Calculated properties

- MgRh2Si (Cmcm): PET-OMat-S (machine-learned potential) volume 14.6 Å³/atom
- LiSrBi (P4/nmm): HSE12 volume 29.2 Å³/atom
- K4ZnSb2 (R-3m): r²SCAN+rVV10 volume 41.8 Å³/atom
- GaAlNAs (Pmn2_1): PBEsol volume 15.5 Å³/atom
- Sr2BaCa3N2Sb2 (Fmmm): PET-OMat-S (machine-learned potential) volume 26.8 Å³/atom
- AlIn4P2Sb3 (Cm): r2SCAN volume 29.8 Å³/atom
- Hf2PtSi3 (Fmmm): optPBE-vdW volume 17.0 Å³/atom
- Hf5SSe8Te (Cm): HSE06+D3 volume 26.0 Å³/atom